- (111) surface of non-polar orthorhombic (Pbcn) HfO2, with water at a chemical potential of -1.0 eV from a free molecule's energy at 0 K, lowest termination found: r2SCAN+rVV10 (remark: this method missed its lab check) surface energy 1.03 J/m²